{"formula": "ordered In₀.₅Al₀.₅BP₂", "sg": "Pmm2", "case": "at a pressure of 7.5 GPa", "xc": "LDA", "remark": "without LO-TO splitting", "highest zone-center phonon frequency [cm⁻¹]": 689}
{"formula": "TiBaN₂", "sg": "I-42d", "case": "at a pressure of 5 GPa", "xc": "r2SCAN", "calculated smallest direct gap [eV]": 2.241}
{"formula": "Ti₂Si₃C₅", "sg": "P3m1", "xc": "OFR2", "hole mass (harmonic mean over directions) [m_e]": 0.538}
{"formula": "CoHfP", "sg": "P-6m2", "xc": "HSE06", "elastic constant C13 [GPa]": 132.1, "elastic constant C33 [GPa]": 252.7, "elastic constant C44 [GPa]": 104.2, "Poisson's ratio (Hill average)": 0.308, "longitudinal speed of sound in a polycrystal [km/s]": 5.573, "transverse speed of sound in a polycrystal [km/s]": 2.934}
{"formula": "ordered In₀.₇₅Al₀.₂₅P₀.₅Sb₀.₅", "sg": "Pmm2", "xc": "SOGGA", "lowest optical phonon at the zone centre (negative if imaginary) [cm⁻¹]": 29.57}
{"formula": "ordered AgBTe₀.₅Se₁.₅", "sg": "C2", "xc": "SevenNet-l3i5 (machine-learned potential)", "volume [Å³ per atom]": 20.6}
{"formula": "SnNb₃", "sg": "Pm-3n", "case": "at the lattice parameters of Mo₃Sn", "xc": "PBEsol", "remark": "doubtful", "resistivity at 300 K [μΩ cm]": 126.3, "lab value": "unstrained SnNb3 (Pm-3n): resistivity = 80 μΩ cm (273 K)"}
{"formula": "CsNO₃", "sg": "Pmmn", "case": "(100) in-plane biaxial strain of +1%", "xc": "PBEsol", "energy relative to the unstrained cell [meV/atom]": 0.488, "mean in-plane stress, positive in tension [GPa]": 0.436}